Simulation summary

We ran r²SCAN molecular dynamics on one impact of a neutral 50 eV Ar atom on α-quartz SiO2(0001) with 9.7 geminal silanols per nm² after 9.7 OH per nm² were exchanged for Cl (impinging along the normal, aimed 0.1 Å from the highest Si, with the line 1.31 Å from an Cl atom 1.5 Å over the top and 0.10 Å from an Si atom in the top level, surface at 0 K) (remark: not checked against measurements; one trajectory, not a mean) and found that its rotational and vibrational kinetic energy of the Cl2 ejected from the front (as it comes clear) is 1.57 eV.